First-principles data

orthorhombic CaH2 (0 1 0), 5.3 Å thick film; PBE0@PBE; electron affinity χ: 0.57 eV
4H-SiC (10-10), hydrogen-terminated film, 10.7 Å thick; r2SCAN meta-GGA; electron affinity χ: 2.20 eV
PbSn3O4 (P4mm), two-dimensional structure, number of layers: 2; HSE06@PBE (remark: doubtful); electron affinity χ: 2.45 eV
InAlN2 (1 0 0) (Pmn2_1), 4.9 Å thick film; HSE06@PBE; electron affinity χ: 4.16 eV
SnSSe (1 1 0) (Imma), 5.3 Å thick film; HSE06@PBE; electron affinity χ: 4.49 eV
β-Ge3N4 (0001) (P6_3/m), 7.7 Å thick film; HSE06@PBE; electron affinity χ: 4.87 eV
Na4SnS4 (0 0 1) (P-42_1c), 3.5 Å thick film; r2SCAN meta-GGA; electron affinity χ: 3.19 eV
Ga3Al2As3Sb2 (I-4m2), (100) surface, 8.4 Å film; SCAN; electron affinity χ: 4.10 eV
I-Cu2WS4, two-dimensional structure, number of layers: 4; DFT-LDA; electron affinity χ: 4.44 eV
thorite (ThSiO4), (1 1 0) slab, 5.0 Å thick film; DFT-LDA; electron affinity χ: 3.38 eV
GaAl2P3, (010)-cut slab, thickness ≈ 12 Å, indexed as {110} in the underlying cubic cell, As substituted for the outermost P; RPBE+D3; electron affinity χ: 4.08 eV
tetragonal WO3 (1 0 0) (P4/ncc), 13.1 Å thick film; DFT (PBEsol); electron affinity χ: 7.50 eV; vs experiment: WO3 (P21/c): electron affinity = 6.4 eV